Simulation summary

Q: What does SG4 give for Au2Bi2O2SeS (Imma) (remark: doubtful: it includes the strain energy of another functional's geometry)?
A: The energy of mixing ΔE_mix (reference states: AuBiOS and AuBiOSe, both in space group Cmme) is 5.712 meV atom⁻¹.